r2SCAN, for the best-conducting or the mean polarisation gives ErOsGa3 (space group Pm-3m, #221) (remark: above a zero of ε1 at 1.04 eV that is too damped to count) an energy of the lowest plasmon for the best-conducting or the mean polarisation of 17.21 eV.